Calculated properties

crystal & symmetry & case & functional & result \\
\hline
Ag1 Au1 Ti2 & I4/mmm & - & SCAN & density of states within about 0.2 eV of the Fermi energy 1.250 states/eV per atom; mean carrier speed at the Fermi energy 3.850 10⁵ m/s \\
MgCoGe & P4/nmm & - & HSE06 hybrid DFT & density of states within about 0.2 eV of the Fermi energy 0.300 states/eV per atom; isotropic shear modulus μ (Hill approximation) 47.49 GPa; VRH Young's modulus 123.2 GPa; elastic stiffness constant C$_{11}$ 198.6 GPa; elastic stiffness constant C$_{12}$ 59.63 GPa; elastic stiffness constant C$_{13}$ 57.99 GPa \\
Fe5Pd & P-3m1 & - & BLYP & density of states within about 0.2 eV of the Fermi energy 1.031 states/eV per atom; spin polarization around the Fermi energy -56.49 %; largest on-site spin moment 2.755 Bohr magnetons \\
Co4 Fe1 Ta1 & F$\bar{4}$3m & at the lattice parameters of HfFeCo$_{4}$ & r2SCAN meta-GGA & density of states within about 0.2 eV of the Fermi energy 0.943 states/eV per atom; spin polarization around the Fermi energy -59.69 %; largest on-site spin moment 3.063 Bohr magnetons \\
D019 MoCo3 & P63/mmc & - & mBEEF & density of states within about 0.2 eV of the Fermi energy 0.677 states/eV per atom; spin polarization around the Fermi energy 23.50 %; largest on-site spin moment 0.690 Bohr magnetons \\
In1 Mo4 Ti1 & F$\bar{4}$3m & at the lattice parameters of TiFe$_{4}$In & MS-B86bl & density of states within about 0.2 eV of the Fermi energy 0.677 states/eV per atom \\
Al4 Co1 Ir1 Rh1 & Amm2 & - & optB86b-vdW & density of states within about 0.2 eV of the Fermi energy 0.427 states/eV per atom \\
Co1 Cu1 Ru2 Ti4 & Amm2 & - & optB88-vdW & density of states within about 0.2 eV of the Fermi energy 0.749 states/eV per atom \\